| Crystal | Case | Functional | Remark | Saddle-point energy relative to the isolated reactants [eV] | Activation energy from the adsorbed state [eV] |
|---|---|---|---|---|---|
| amorphous Ta2O5 with 4.7 OH per nm² | reaction [C6H5N]H* + Hf(NMe2)4 → [C6H5N]Hf(NMe2)3* + HNMe2 (Hf(NMe2)4 = tetrakis(dimethylamido)hafnium) at a full inhibitor layer of aniline (bound by aniline + OH* → C6H6N* + H2O; 3.9 per nm²), 1.27 nm² cell | ωB97M-V//r2SCAN+rVV10 | not checked against measurements; from a constrained structure, not a true saddle; one patch of a glass that a learned potential made; the slab has a lower form | 0.21 | 1.08 |